polar orthorhombic (Pca21) ZrO₂ with Ba on 3.12% of the cation sites and compensating vacancies on 1.56% of the O sites, clamped to the polar phase's (111) plane at +3% biaxial strain, in its own lowest orientation, one quasi-random Zr31BaO63 cell by DFT-LDA (remark: not checked against measurements) → smallest pseudocubic lattice constant 5.083 angstrom, pseudocubic lattice parameter b_pc, with a_pc ≤ b_pc ≤ c_pc 5.103 angstrom, maximum pseudocubic lattice parameter 5.292 angstrom